- NiZnGa2 [Cmcm]: DFT-r2SCAN cell volume per atom 14.0 Å3/atom
- AgFeCr4Se8 [F-43m]: DFT-r2SCAN cell volume per atom 21.3 Å3/atom
- TlMo2O2Cl7 [P-1]: r²SCAN+U+rVV10 cell volume per atom 23.6 Å3/atom
- ZrCrB4 [Cmmm]: DFT-r2SCAN cell volume per atom 9.1 Å3/atom